compound	space group	method	lattice constant a [Å]	lattice constant b [Å]	lattice constant c [Å]	density [g/cm³]	mean distance to the nearest neighbour [Å]	β of the conventional cell [°]
SbTeSe	C2/m, #12	r2SCAN	14.38	4.218	6.895	5.729	2.643	114.5